Calculated properties

| Crystal | System | Method | Remark | Vertical ionization energy [eV] |
|---|---|---|---|---|
| gaseous Ni(allyl)(hfac) | name: (allyl)(hexafluoroacetylacetonato)nickel | PBE0-D3(BJ)//ωB97X-D3(BJ) | not checked against measurements; the double hybrid and the other functionals disagree | 8.10 |